Computed values

compound; symmetry; method; result
monoclinic MoO₆Sr₂Ti; C2/m, No. 12; r²SCAN+U; "electrons per atom (filled shells, Ti 3d) 2.0; band centre from the valence band top (filled shells, Ti 3d) -4.58 eV; electrons per atom (filled shells, Mo 4d) 3.8; band centre from the valence band top (filled shells, Mo 4d) -4.07 eV; electrons per atom (filled shells, O 2p) 5.1; band centre from the valence band top (filled shells, O 2p) -3.70 eV"
tetragonal Co₂NpSi₂; I4/mmm, No. 139; r2SCAN meta-GGA; "electrons per atom (filled shells, Np 6d) 2.8; band centre from the Fermi level (filled shells, Np 6d) -3.25 eV; electrons per atom (filled shells, Np 5f) 4.0; band centre from the Fermi level (filled shells, Np 5f) -0.67 eV; electrons per atom (filled shells, Co 3d) 8.0; band centre from the Fermi level (filled shells, Co 3d) -2.03 eV"
tetragonal AgAu₃Sr₂Zn₄; P4̄m2, No. 115; r2SCAN meta-GGA; "electrons per atom (filled shells, Ag 4d) 9.9; band centre from the Fermi level (filled shells, Ag 4d) -5.16 eV; electrons per atom (filled shells, Au 5d) 9.8; band centre from the Fermi level (filled shells, Au 5d) -4.86 eV; electrons per atom (filled shells, Zn 3d) 10; band centre from the Fermi level (filled shells, Zn 3d) -7.54 eV"
orthorhombic AsLa₂Rh₈; Amm2, No. 38; r2SCAN meta-GGA; "electrons per atom (filled shells, As 4s) 1.5; band centre from the Fermi level (filled shells, As 4s) -12.17 eV; electrons per atom (filled shells, As 4p) 3.4; band centre from the Fermi level (filled shells, As 4p) -4.53 eV"
tetragonal LaNaO₈Tc₂; I4̄, No. 82; r2SCAN meta-GGA; "electrons per atom (filled shells, La 5d) 1.1; band centre from the valence band top (filled shells, La 5d) -5.54 eV; electrons per atom (filled shells, La 4f) 0.2; band centre from the valence band top (filled shells, La 4f) -4.35 eV; electrons per atom (filled shells, Tc 4d) 4.4; band centre from the valence band top (filled shells, Tc 4d) -6.42 eV"
orthorhombic IrO₄Rh; Cmmm, No. 65; r2SCAN meta-GGA; "electrons per atom (filled shells, Rh 4d) 7.1; band centre from the Fermi level (filled shells, Rh 4d) -3.38 eV; electrons per atom (filled shells, Ir 5d) 6.6; band centre from the Fermi level (filled shells, Ir 5d) -4.12 eV; electrons per atom (filled shells, O 2p) 4.8; band centre from the Fermi level (filled shells, O 2p) -5.13 eV"
rhombohedral CdF₆Te; R3̄, No. 148; r2SCAN meta-GGA; "electrons per atom (filled shells, F 2p) 5.7; band centre from the valence band top (filled shells, F 2p) -3.94 eV"
hexagonal PTeZr₂; P6₃/mmc, No. 194; r2SCAN meta-GGA; "electrons per atom (filled shells, Zr 4d) 3.2; band centre from the Fermi level (filled shells, Zr 4d) -3.13 eV; electrons per atom (filled shells, P 3p) 3.7; band centre from the Fermi level (filled shells, P 3p) -4.42 eV; electrons per atom (filled shells, Te 5s) 1.7; band centre from the Fermi level (filled shells, Te 5s) -12.62 eV"
SrLaIr2Ge4; Amm2; r2SCAN meta-GGA; "electrons per atom (filled shells, Ge 4s) 1.4; band centre from the Fermi level (filled shells, Ge 4s) -8.89 eV; electrons per atom (filled shells, Ge 4p) 2.8; band centre from the Fermi level (filled shells, Ge 4p) -3.20 eV"
GaSbO4; Cmmm; r2SCAN meta-GGA; "electrons per atom (filled shells, Ga 4s) 0.5; band centre from the valence band top (filled shells, Ga 4s) -6.18 eV; electrons per atom (filled shells, Ga 4p) 0.7; band centre from the valence band top (filled shells, Ga 4p) -4.01 eV; electrons per atom (filled shells, Sb 5s) 0.7; band centre from the valence band top (filled shells, Sb 5s) -8.54 eV"
hexagonal Gd₃Pt₂Tl₃; P6̄2m, No. 189; r2SCAN meta-GGA; "electrons per atom (filled shells, Tl 6s) 1.3; band centre from the Fermi level (filled shells, Tl 6s) -6.68 eV; electrons per atom (filled shells, Tl 6p) 2.0; band centre from the Fermi level (filled shells, Tl 6p) -2.36 eV"
Zr6PdZn; I4/mmm; r2SCAN meta-GGA; "electrons per atom (filled shells, Zr 4d) 3.1; band centre from the Fermi level (filled shells, Zr 4d) -1.52 eV; electrons per atom (filled shells, Pd 4d) 9.3; band centre from the Fermi level (filled shells, Pd 4d) -3.66 eV; electrons per atom (filled shells, Zn 3d) 9.9; band centre from the Fermi level (filled shells, Zn 3d) -7.42 eV"